[GGA-PBEsol] Ru3Pt (No. 221): volume = 13.7 Å³/atom
[GGA-PBEsol] HfZr2GeO8 (No. 25): density = 7.197 g/cm³, mean distance to the nearest neighbour = 2.008 Å, lattice constant a = 3.508 Å, lattice constant b = 3.519 Å, lattice constant c = 10.50 Å, mean distance from the Ge site to its 4 nearest neighbours = 1.967 Å
[r²SCAN] wolframite-type ScNbO4: bulk modulus = 181 GPa
[GGA-PBEsol] ZrZn (No. 221): elastic constant C44 = 76.53 GPa, Poisson's ratio (Hill average) = 0.316, longitudinal speed of sound in a polycrystal = 5.038 km/s, transverse speed of sound in a polycrystal = 2.615 km/s, elastic Debye temperature = 333.2 K